First-principles data

WC predicts that a NiAgAl₂(11-20) slab (R-3m, No. 166) (d_slab = 5.6 Å) has a surface energy per unit area of 1.53 J/m^2.